DFT results

Co$_{4}$Mn (space group No. 87) / BEEF-vdW / net magnetization: 1.94 μ_B/atom
SbSeCl (space group No. 166), 2D slab, 3 monolayers / HSE06+D3 / effective mass of electrons: 0.20 m_0
La$_{8}$Sb$_{3}$As$_{2}$S$_{3}$ (space group No. 12) / HSE06 / theoretical VBM–CBM gap: 0.00 eV
La2SnO, (001) film, about 9 Å thick (on the ordered crystal's own axes) / HSE06 (remark: doubtful) / workfunction: 3.26 eV
AlCoTi (0 1 0) surface (space group No. 63), 10.4 Å thick / EAM (force field) / specific surface energy: 1.21 J/m^2
Mo$_{4}$Ta$_{5}$ (space group No. 164), vanadium replacing Ta (site 3 of 3), 1/20 substitution / PBEsol / energy of substitution: 0.21 eV
InCrGaF6 (space group C2), neutral F interstitial, 27-atom cell, from the pure elements / r2SCAN+rVV10 (remark: doubtful: it includes the strain energy of another functional's geometry) / energy of formation: -3.89 eV
MoVSi (10$\bar{1}$0) surface (space group No. 189), 23.0 Å thick / r2SCAN+SOC (remark: doubtful: it includes the strain energy of another functional's geometry) / specific surface energy: 2.61 J/m^2